[r2SCAN] ordered Ba1.5Sr0.5ZnWO6 (R3m), T = 300 K: frequency below which heat is carried in 100 nm grains (50%) = 114 cm-1, frequency below which heat is carried in 100 nm grains (90%) = 406 cm-1
[r2SCAN] ytterbium gallium garnet (Ga5Yb3O12), T = 600 K: frequency below which heat is carried in 100 nm grains (50%) = 48 cm-1, frequency below which heat is carried in 100 nm grains (90%) = 155 cm-1
[r2SCAN] anhydrous calcium tartrate (C2221), T = 300 K: frequency below which heat is carried in 100 nm grains (90%) = 208 cm-1
[r2SCAN] Cs3B12H12Cl (R-3m), T = 300 K: frequency below which heat is carried in 100 nm grains (50%) = 28 cm-1, frequency below which heat is carried in 100 nm grains (90%) = 59 cm-1
[r2SCAN] lutetium carbodiimide (R-3c), T = 300 K: frequency below which heat is carried in 100 nm grains (90%) = 175 cm-1